{"formula": "(100) t-hafnium dioxide surface", "case": "5.3 Å thick", "xc": "revPBE", "ionisation energy [eV]": 4.31}